First-principles data

Crystal	Case	Functional	Remark	Initial-state O 1s binding-energy shift (relative to its element's mean in the defect-free film) [eV]	Initial-state O 1s binding-energy shift (relative to the same atom without the defect) [eV]
low-density a-InGaZnO$_{4}$ model with ρ = 5.53 g·cm⁻³	O atom (bonded to 4 In; 3.05 Å from the defect) at an O vacancy holding one H (charge -1; as H on metal; the missing O was bonded to 2 In, 1 Ga and 1 Zn; nearest metals Zn at 1.9 Å, Ga at 2.0 Å, In at 2.6 Å, In at 2.8 Å and Ga at 3.2 Å)	r²SCAN	not checked against measurements; a learned potential made the glass; metals trap two of the electrons, and in HSE06 such forms are almost never as stable as charge +1; without the cell's charged background, about 0.2 eV higher per unit of positive charge; with the core hole its sign may differ	0.07	0.14